Computed values

| formula | space group | theory | result |
|---|---|---|---|
| NbAlCo₄ | #216 | HSE | density of states within about 0.2 eV of the Fermi level 0.564 states/eV per atom |
| Ir₂Rh | #71 | r²SCAN | density of states within about 0.2 eV of the Fermi level 0.962 states/eV per atom; mean Fermi velocity 5.573 10⁵ m/s; shear modulus (Hill average) 211.9 GPa; Young's modulus (Hill average) 528.2 GPa; Poisson's ratio (Hill average) 0.247; longitudinal speed of sound in a polycrystal 5.738 km/s |
| GaAl₄N₂Sb₃ | #119 | vdW-DF2 | density of states within about 0.2 eV of the Fermi level 0.380 states/eV per atom |
| CuAl₅ | #164 | HSE | density of states within about 0.2 eV of the Fermi level 0.344 states/eV per atom |